Computed values

compound, symmetry, method, result
Hf3Al4C6, R-3m, DFT-r2SCAN, nearest neighbours (Al–C) 1.93 Å; nearest neighbours (Hf–C) 2.33 Å
MgCdGe2As4, I-4, r2SCAN+rVV10, nearest neighbours (Ge–As) 2.43 Å; nearest neighbours (Mg–As) 2.60 Å; nearest neighbours (Cd–As) 2.64 Å
La2NiCuGe4, #38, DFT-r2SCAN, nearest neighbours (Ni–Ge) 2.37 Å; nearest neighbours (Cu–Ge) 2.39 Å; nearest neighbours (La–Ge) 3.21 Å
SrNb5Se8, #12, DFT-r2SCAN, nearest neighbours (Nb–Se) 2.50 Å; nearest neighbours (Sr–Se) 3.20 Å